| formula | space group | system | functional | remark | result |
|---|---|---|---|---|---|
| aqueous cleavage of the Si-Si bond of SiH2(OH)-SiH2CH3 (a cluster model of carbon-doped silicon) by water | - | in neat water with 3 additional explicit waters, direct route without adduct formation | ωB97M-V/SMD//B3LYP-D4 | this method missed its lab check | electronic energy of the reactant complex relative to the separated reactants -30.3 kJ/mol; electronic energy of the transition state relative to the separated reactants (Si-O forms, Si-Si breaks and 4 H transfers) 88.7 kJ/mol; electronic energy of the product complex relative to the separated reactants -133.2 kJ/mol |
| InGaZnO4 quenched into the amorphous state at 3 K ps⁻¹ | - | H atom (neighbours Ga at 1.61 Å (which has 3 O), Zn at 1.88 Å (3 O); nearest O at 2.70 and 2.78 Å) at an O vacancy holding one H (charge -1; as H on metal; the missing O was bonded to 1 Ga and 2 Zn; nearest metals Ga at 1.8 Å, Zn at 2.0 Å, Zn at 2.7 Å, Ga at 3.0 Å and Ga at 3.3 Å) | LAK on r2SCAN geometries | such values missed their lab check, which had only other elements; a learned potential made the glass; metals trap two of the electrons, and in HSE06 such forms are almost never as stable as charge +1; includes a lasting rearrangement of the glass | quadrupole coupling C_Q of ²H 0.060 MHz; field-gradient asymmetry η 0.39 |
| ZrCp(NMe2)3 adsorbed on bare W(110) | - | adsorbed without dissociation, 0.88/nm² | rev-vdW-DF2 | - | shortest bond from adsorbate N to surface W 2.26 Å |
| OH/H-terminated Si(100)-(2×1) (one of each per dimer, all OH on the same side of the dimer row) | - | HfCl4 adsorbed, 1.18 nm² supercell | transition-state theory on ωB97M-V//r2SCAN+rVV10 | not checked against measurements | Arrhenius activation energy of molecular desorption (250 °C) 1.33 eV; log10 of the rate constant of molecular desorption in s⁻¹ (150 °C) 1.7; log10 of the rate constant of molecular desorption in s⁻¹ (250 °C) 4.8; log10 of the rate constant of molecular desorption in s⁻¹ (350 °C) 6.8; log10 of the rate constant of molecular desorption in s⁻¹ (450 °C) 8.3 |
| oxygen in-diffusion at Pt(111) | - | starting at the energetically preferred surface site and ending at the preferred site in the first 2.15 Å below the surface, 2.1 O atoms/nm² | rev-vdW-DF2 + harmonic transition-state theory | - | log10 of the rate constant in s⁻¹ (200 °C) -23.1; log10 of the rate constant in s⁻¹ (300 °C) -16.8; log10 of the rate constant in s⁻¹ (400 °C) -12.4 |
| the reaction IrF* + H* → Ir* + HF* on Si-terminated IrSi(011) (axes b < a < c) | - | - | r2SCAN+rVV10//rev-vdW-DF2 | this method puts whole depositions too far uphill | reaction energy (each species adsorbed separately) 0.79 eV |
| free pair of neutral nickel and tellurium atoms | - | collision: head-on, energy: CM frame, electronic state: lowest found | scalar-relativistic PBE0 | not checked against measurements | distance of closest approach (at 1000 eV) 0.625 Å; distance of closest approach (at 3000 eV) 0.4512 Å |
| dried amorphous SiO2, with strained, exposed Si and 1.4 free OH per nm² | - | reaction HfCl4 → HfCl3* + Cl* (opening one of the surface's Si-O bonds), 1.45 nm² cell | rev-vdW-DF2//r2SCAN+rVV10 | r2SCAN+rVV10 missed its lab check on barriers; a higher saddle may lie on the way; one patch of a glass that a learned potential made; the slab has a lower form | activation barrier (from the adsorbed state) 0.40 eV; transition-state energy (relative to the separated reactants) -0.60 eV |
| tetragonal (P42/nmc) ZrO2:Al with Al at a cation-site fraction of 18.8% and compensating V_O at an O-site fraction of 4.69% | - | zero external stress, random alloy modelled by one Zr26Al6O61 SQS | r2SCAN+rVV10 | not checked against measurements; the tetragonal cell is distorted, and is tetragonal only on average | Hill bulk modulus 181 GPa; Hill shear modulus 66 GPa |
| an isolated pair of neutral Ca and W atoms | - | lowest electronic state found, head-on collision, by centre-of-mass energy | scalar-relativistic CCSD(T) | not checked against measurements | distance of closest approach (at 300 eV) 0.842 Å; distance of closest approach (at 1000 eV) 0.612 Å |
| an adlayer of CHC on Si-terminated tetragonal MoSi2(112) | - | 1.24 nm² cell | RPBE//rev-vdW-DF2 | not checked against measurements; the surface itself rearranges | mean formation energy per adsorbate (0.8 per nm², against CH4(g) and H2(g)) 3.05 eV; mean formation energy per adsorbate (2.4 per nm², against CH4(g) and H2(g)) 3.23 eV; mean formation energy per adsorbate (4.8 per nm², against CH4(g) and H2(g)) 3.60 eV; mean formation energy per adsorbate (5.6 per nm², against CH4(g) and H2(g)) 3.66 eV; mean formation energy per adsorbate (7.3 per nm², against CH4(g) and H2(g)) 3.81 eV; mean formation energy per adsorbate (8.1 per nm², against CH4(g) and H2(g)) 3.89 eV |
| surface reaction AlHI2_ads → AlI2_ads + H_ads on CoAl(110), Al/Co termination | - | - | RPBE//rev-vdW-DF2 | this method puts whole depositions too far uphill; an adsorbate has partly split; a bond is so stretched that an adsorbate may be little more than its pieces | reaction energy (each species adsorbed separately) -0.71 eV |
| Al- and F-doped o-Hf0.5Zr0.5O2 (Pca2₁), Al on 3.12% of cation sites and F on 1.56% of anion sites | - | zero external stress, random alloy modelled by one Zr16Hf15AlO63F SQS | DFT-LDA | not checked against measurements | mean optical permittivity 5.25 |
| NF3 adsorbed on bare bixbyite In2O3(111) | - | coverage 0.56 per nm², reacted: split into NO (with O from the surface, on O) and 3 × F (on In), 3 F-N bonds opened | HSE06-D3//r2SCAN+rVV10 | not checked against measurements; other products may be lower | reactive adsorption energy from the gas (negative if exothermic) -6.13 eV |
| gas-phase reaction Ga(Me-amd) + H2O → Ga(OH) + HMe-amd | - | Me-amd: N,N'-dimethylacetamidinato | PBE0-D3(BJ) | - | magnitude of the transition state's imaginary frequency 71 cm-1; O-H distance in the transition state (breaking bond) 1.019 Å; Ga-N distance in the transition state (breaking bond) 2.763 Å; N-H distance in the transition state (forming bond) 1.634 Å; Ga-O distance in the transition state (forming bond) 2.305 Å |
| the aqueous cleavage of the Si-Ge bond of SiH2(OH)-Ge(SiH3)3 (a cluster model of SiGe) by F⁻ | - | 3 further explicit waters, etchant at 1 mol/L, associative path | ωB97M-V/C-PCM//B3LYP-D4 | this method missed its lab check; ωB97M-V's barriers for Ge and SiGe are far above those from measured etch rates | Gibbs energy barrier at 25 °C (largest rise from the reactants or any minimum reached first) 45.1 kJ/mol; log10 of the Eyring rate per bond in s⁻¹ (25 °C, 1 mol/L of etchant) 4.9 |
| the reaction Mo((CH3)3CN)2(N(CH3)2)2* → Mo((CH3)3CN)2(N(CH3)2)* + N(CH3)2* on Mo(110) precovered with 3.4 C2H5 per nm² | - | 1.75 nm² cell | harmonic transition-state theory on RPBE//rev-vdW-DF2 | the barrier may be too high, as the path starts above the reactants' lowest state; may be too fast, as any rise to the separated fragments isn't counted | log10 of the reaction probability per collision from the gas (300 °C, if the layer doesn't block it) -38.7 |
| gas-phase electron-impact dissociative ionization e + WHCl5 → WCl5⁺ + H + 2e | - | - | ωB97M-V//ωB97X-D3(BJ) | not checked against measurements | thermochemical threshold energy at 0 K 10.06 eV |
| cyclo[CH(O)CHCH2CHCHCH]* → cyclo[CCH(O)CHCH2CHCH]* + H* on Ir(211) | - | - | rev-vdW-DF2 | not checked against measurements | reaction energy (each species adsorbed separately) 0.08 eV |
| 5-layer stack of BN in Ab Ca Ac Ba Ab stacking | - | registry given bottom first, anions in caps | rev-vdW-DF2 with spin-orbit coupling | not checked against measurements | conduction band minimum relative to the vacuum above (at M) -1.931 eV; share of the conduction band minimum on layer 1 from the bottom 14 %; share of the conduction band minimum on layer 2 from the bottom 37 %; share of the conduction band minimum on layer 3 from the bottom 33 %; share of the conduction band minimum on layer 4 from the bottom 14 %; share of the conduction band minimum on layer 5 from the bottom 2 % |
| monoclinic As2Se3 | No. 14 | point defect O_Se, occupying the 4e lattice site, which has 2 arsenic nearest neighbours at 2.41 Å on average, grown to best favour this defect, with oxygen and selenium chemical potentials of -2.17 eV and -0.23 eV measured from their elemental values | r2SCAN+rVV10 with HSE06 band edges | not converged with the cell's size; a lower state may be missing; not checked against measurements | formation energy with Fermi level at valence band top (charge -2) 4.35 eV |
| β-Si3N4 | No. 176 | point defect P_N, charge 0, C1 but nearly Cs symmetry, atom: the defect's P, with 3 Si as neighbours | r2SCAN meta-GGA | - | on-site force constant (stiffest axis, with all other atoms held) 37.3 eV/Å²; on-site force constant (middle axis, with all other atoms held) 26.3 eV/Å²; on-site force constant (softest axis, with all other atoms held) 8.72 eV/Å² |
| CaF2(111) | - | ligand transfer F* + AlCl(CH3)2 → Cl* + AlF(CH3)2, which hands Cl to a top Ca atom (originally bonded to 7 F), 1.52 nm² surface cell | r2SCAN+rVV10 | - | zero-point correction to the activation barrier (from the adsorbed state) 0.00 eV; zero-point correction to the transition-state energy (relative to the separated reactants) 0.06 eV; zero-point correction to the adsorption energy before reaction 0.05 eV; zero-point correction to the reaction energy (from the separated reactants to the separated products) 0.00 eV |
| a-InGaZnO (In:Ga:Zn = 5:1:6) | - | O atom (bonded to 2 In and 2 Zn; 3.67 Å from the defect) at interstitial H (charge -1; as a hydroxyl; nearest metals Zn at 2.1 Å, In at 2.4 Å, Zn at 2.5 Å, Zn at 2.6 Å and Zn at 2.9 Å) | LAK on r2SCAN geometries | such values missed their lab check; a learned potential made the glass; the structure isn't a minimum in HSE06; it may ionize in a larger cell; metals trap two of the electrons, and in HSE06 such forms are almost never as stable as charge +1; includes a lasting rearrangement of the glass | quadrupole coupling C_Q of ¹⁷O 2.09 MHz |